Compound, Symmetry, Theory, Result, measured
CsCu₂TaS₄, "Ama2, No. 40", r2SCAN+rVV10, V/N 24.7 Å3/atom, -
MgCu₄Au, "F-43m, No. 216", r2SCAN, V/N 13.6 Å3/atom, -
D019 Fe₃Ga, -, r2SCAN, local magnetic moment on Fe 2.61 μ_B; local magnetic moment on Ga -0.15 μ_B, "Fe3Ga (Fm-3m): ordered moment = 2.18 μB (for Fe, 298 K, site D)"
SrAg₂MgCl₆, "R3, No. 146", r2SCAN+rVV10 shifted to the HSE06 gap, refractive index in the long-wavelength limit 1.79; ε_inf 3.20; refractive index at 589 nm 1.82; Δn (long-wavelength limit) 0.016; birefringence (λ = 589 nm) 0.017; Abbe value 40, -
Bi₅O₇F, "C2/m, No. 12", HSE06, calculated energy gap 3.24 eV, -
NiIr3Zn4, I4/mmm, r2SCAN, enthalpy of formation -0.21 eV per atom, -
Zr₄InGe₇, "I-4m2, No. 119", r2SCAN, zirconium 4d occupation number per atom 3.2; normalized first moment of the occupied Zr 4d projected density of states about EF -2.52 eV; indium 5s occupation number per atom 1.0; normalized first moment of the occupied In 5s projected density of states about EF -6.13 eV; indium 5p occupation number per atom 2.0; normalized first moment of the occupied In 5p projected density of states about EF -4.15 eV, -
Ta₇B₄C₄, "Immm, No. 71", r2SCAN, ε2^inter(3 eV) 17; ε2^inter(5 eV) 11, -